Simulation summary

Mg$_2$Au$_3$Ag$_3$ [Immm] by BEEF-vdW → density of states within about 0.4 eV of the Fermi level 0.276 states/eV per atom
AlP$_3$ [R-3m], (11-20)-oriented surface, 10.6 Å film by LDA (remark: doubtful: it includes the strain energy of another functional's geometry) → surface energy 0.97 J/m2
Li$_4$HF$_3$ [Pm-3m], neutral missing fluorine atom, 32-atom cell by PBEsol → net spin moment of the cell 1 μB, largest spin moment on one atom 0.017 μB
RuRh3Co2 [P3m1] by PBEsol → calculated band gap 0.00 eV
PbZnTe$_2$ [P3m1], isolated sheet, 1 layer by HISS+SOC → calculated smallest direct gap 1.813 eV, hole mass (harmonic mean over directions) 0.768 m_e
BaCaMnTe$_3$ [Cmcm], arsenic substitutional on tellurium (6-fold site), 1 in 18 by SevenNet-0 (machine-learned potential) (remark: not the ground state) → substitution energy 0.92 eV
TiMo$_5$Ir$_2$ [P-4m2] by SCAN+rVV10 → density of states within about 0.4 eV of the Fermi level 0.903 states/eV per atom
Ti$_3$S$_4$Se$_2$ [P3m1], neutral missing sulfur atom (site 4 of 4), 36-atom cell by r²SCAN+D3(BJ) → density of states within about 0.4 eV of the Fermi level 0.439 states/eV per atom